r²SCAN+rVV10 run on clean Si(001)-2×1, strained by +1.5% in its plane, neutral As atom on Si's site, cell area 2.44 nm² (remark: a carrier lies partly on the slab's underside; the reference's carrier lies at the surface, so it depends on that one's depth) finished: Hirshfeld charge of the As atom (in the sixth atomic layer) = 0.03 e, Hirshfeld charge of the As atom (in the ninth atomic layer) = 0.03 e